{"compound": "CsV3Sn3Sb2", "space_group": "P3m1", "method": "r²SCAN", "volume [Å³ per atom]": 28}
{"compound": "CsFe2F5", "space_group": "I4/mmm", "method": "r2SCAN+U", "net moment [μB per atom]": 0.0}
{"compound": "TiPtSi", "space_group": "Pnma, orthorhombic", "system": "without spin polarization", "method": "r²SCAN", "energy of formation [eV per atom]": -1.1}
{"compound": "AgP2O6", "space_group": "P2/m", "method": "r²SCAN", "energy of formation [eV per atom]": -1.8}
{"compound": "ScPaF8", "space_group": "Pm-3m, cubic", "method": "r2SCAN+rVV10", "net moment [μB per atom]": 0.0}
{"compound": "PbSnMo2S6", "space_group": "P2", "method": "r2SCAN+rVV10", "density [g/cm³]": 5.53, "energy above competing phases [meV/atom]": 32, "cohesive energy [eV/atom]": 4.50}
{"compound": "CuAs2P2Br", "space_group": "P-1, triclinic", "method": "r²SCAN", "density [g/cm³]": 4.28, "energy above competing phases [meV/atom]": 15, "cohesive energy [eV/atom]": 3.14}
{"compound": "Sc7As9", "space_group": "Fm-3m, cubic", "method": "r²SCAN", "net moment [μB per atom]": 0.0}